{"compound": "WAl35As18P18", "space_group": "Pm", "method": "r²SCANh", "remark": "the magnetic order is undecided", "magnetic moment [μB/atom]": 0.01}
{"compound": "lead sulfide", "space_group": "Cmcm", "method": "r²SCAN+rVV10", "magnetic moment [μB/atom]": 0.00}
{"compound": "Hg3CdTe4", "space_group": "P-43m", "method": "r²SCAN", "magnetic moment [μB/atom]": 0.00}
{"compound": "Cd2SiS4", "space_group": "I-42m", "method": "r²SCAN+rVV10", "magnetic moment [μB/atom]": 0.00}